Simulation summary

non-crystalline GeS2, reaction S-S + H2O → S-OH + H-S of one molecule with one S-S bond, at one 2.02 Å bond picked as typical, with the attacked S bonded to 1 S and 1 Ge, and the leaving S to 1 S and 1 Ge at an angle of 105° to the bond, before the molecule comes by r²SCAN+rVV10 (remark: a learned potential made the glass) => net Bader charge of the sulfur atom under attack -0.28 e, Bader effective charge of the departing S atom -0.29 e